[PBEsol] C40 WSi2: C44 = 145.2 GPa, Poisson's ratio νH in the Hill approximation = 0.226, vL (polycrystal) = 6.688 km s⁻¹, transverse sound velocity vt of the polycrystalline aggregate = 3.979 km s⁻¹, θD from elastic constants = 552.7 K [lab value: WSi2 (I4/mmm): Poisson's ratio = 0.14, Debye temperature = 715 K]
[HSE06] ilmenite NiTiO3 (space group R-3), (11-20) surface, 5.0 Å film (remark: not the ground state): magnetization M = 0.40 μB/atom
[PET-OMat-S (machine-learned potential)] monoclinic CdSiPAs (space group No. 9): minimum optical phonon frequency ω_min at the Γ point (imaginary modes negative) = 56.76 cm-1
[PET-MAD-S 1.6 (machine-learned potential)] orthorhombic SrPd2Al (space group No. 59): V/N = 22.1 Å3/atom
[PET-OMAD-S (machine-learned potential)] tetragonal Pd2CuIn (space group No. 123), neutral antisite Cu on the Pd sublattice (Cu_Pd), vs. pure elements, 32 atoms/cell: E_form = 0.85 eV
[r2SCAN] TiV (space group P4/nmm), (001) surface, 12.9 Å film: density of states N(E) averaged over approximately EF ± 0.2 eV = 1.513 states/eV per atom
[PBEsol] tetragonal SrCaRh2Ge2 (space group No. 99), Sc-for-Ca substitution (Sc_Ca), site fraction 1/4: density of states N(E) averaged over approximately EF ± 0.4 eV = 0.567 states/eV per atom
[r2SCAN] tetragonal CrSnO4 (space group No. 119), (100) surface plane, d_slab = 5.7 Å: valence band maximum below the vacuum level = 5.45 eV
[CAM-B3LYP] Ti2PtNiGe2 (space group P-4m2): calculated width of the largest electronic gap close to EF = 2.939 eV, calculated HOMO-LUMO gap = 2.939 eV
[r2SCAN] orthorhombic TaIrSi (space group No. 62), neutral antisite Ta on the Ir sublattice (Ta_Ir), supercell size: 24 atoms: density of states N(E) averaged over approximately EF ± 0.4 eV = 0.374 states/eV per atom
[PBEsol] monoclinic BaSb2P (space group No. 12): density of states N(E) averaged over approximately EF ± 0.4 eV = 0.159 states/eV per atom
[WC] trigonal InAlAsSb (space group No. 156), (11-20) surface plane, d_slab = 6.5 Å (remark: doubtful: it includes the strain energy of another functional's geometry): E_surf = 0.52 J m⁻²